- NiMn2SnO6 in P1: r2SCAN+U and HSE06 (remark: signs depend on the cell's orientation) piezoelectric polarisation per unit strain, e21 0.15 C/m2, piezoelectric polarisation per unit strain, e22 -0.06 C/m2, piezoelectric polarisation per unit strain, e23 0.16 C/m2, piezoelectric polarisation per unit strain, e24 -0.19 C/m2, piezoelectric polarisation per unit strain, e25 -0.09 C/m2, piezoelectric polarisation per unit strain, e26 -0.29 C/m2
- Ba2Mg3F10 in C2/m, No. 12: r²SCAN electron Fröhlich coupling constant 4.61, binding energy of the electron polaron 209 meV, polaron mass for electrons 1.7 mₑ, mean longitudinal optical phonon energy 42 meV
- HfTiO4 in I41/a, No. 88, hole carriers: r2SCAN with spin–orbit coupling Seebeck coefficient (1e+18 cm⁻³ doping, 600 K) 780 μV K⁻¹, Seebeck coefficient (1e+19 cm⁻³ doping, 600 K) 582 μV K⁻¹, Seebeck coefficient (1e+20 cm⁻³ doping, 600 K) 386 μV K⁻¹, Seebeck coefficient (1e+21 cm⁻³ doping, 600 K) 206 μV K⁻¹
- antiperovskite Sr3SbN, electron carriers: HSE06 with spin–orbit coupling Seebeck coefficient (1e+18 cm⁻³ doping, 300 K) -397 μV K⁻¹, Seebeck coefficient (1e+19 cm⁻³ doping, 300 K) -209 μV K⁻¹, Seebeck coefficient (1e+20 cm⁻³ doping, 300 K) -70 μV K⁻¹
- LiSr3IrO6 in C2/c: r²SCAN phonon contribution to the Helmholtz free energy (T = 50 K) 55 meV atom⁻¹, phonon contribution to the Helmholtz free energy (T = 100 K) 53 meV atom⁻¹, phonon contribution to the Helmholtz free energy (T = 200 K) 41 meV atom⁻¹, phonon contribution to the Helmholtz free energy (T = 298 K) 22 meV atom⁻¹, phonon contribution to the Helmholtz free energy (T = 600 K) -77 meV atom⁻¹, phonon contribution to the Helmholtz free energy (T = 1000 K) -265 meV atom⁻¹
- GaAlN2 in Pmc21, No. 26: r²SCAN second-order elastic constant C11 387 GPa, second-order elastic constant C12 136 GPa, second-order elastic constant C13 98.8 GPa, second-order elastic constant C22 381 GPa, second-order elastic constant C23 100 GPa, second-order elastic constant C33 404 GPa
- Li2ZnGeS4 in Pc: HSE06 ion-clamped dielectric constant 4.40, refractive index (RI) 2.10, birefringence Δn 0.045, electronic zero-frequency reflectivity R(0) 0.126, αel 20.4 Å³ per formula unit
- NiRhTeO6 in P42nm, No. 102: r2SCAN+U (remark: may be too low, without LO-TO splitting) upper limit of the phonon spectrum 737 cm^-1
- Na3NiH5 in Cmcm, No. 63: r²SCAN average phonon frequency of the Na atoms 156 cm^-1, average phonon frequency of the Ni atoms 186 cm^-1, average phonon frequency of the H atoms 944 cm^-1
- Zn3In2O6 in R3m, No. 160: r²SCAN largest squared electromechanical coupling factor for thickness-shear vibration 0.7 %, maximum e31,f 0.25 C/m2, maximum energy harvesting figure of merit 0.56 GPa
- SrCuSbOSe2 in P21/m, No. 11: r²SCAN (remark: without LO-TO splitting) top zone-centre optical mode 629 cm^-1
- Sb8Se3S9 in P-1, No. 2: HSE06 intrinsic carrier concentration ni at T = 900 K 5.9e+15 per cm³